At the PBEsol level, GeSn$_2$N$_4$ (Pm) shows a ⟨d⟩ from the Sn site to its 4 NNs of 2.035 Å.
At the r²SCAN level, ordered Sn$_{0.5}$Si$_{2.5}$N$_4$ (Pm) shows a ⟨d⟩ from the Sn site to its 4 NNs of 1.966 Å.
According to PBE, ordered SnCd$_{0.5}$Zn$_{0.5}$O$_2$ (Pm) has a ⟨d⟩ from the Sn site to its 4 NNs of 2.287 Å.
According to PBEsol, SnSeO$_4$ (C2/c) has a ⟨d⟩ from the Sn site to its 4 NNs of 2.558 Å.